First-principles data

When BN (phase not stated) is measured, the band gap is 5.8 eV (298 K). Calculations on w-BN [P6_3mc, #186] with HSE06@PBE yield a calculated E_g of 6.58 eV.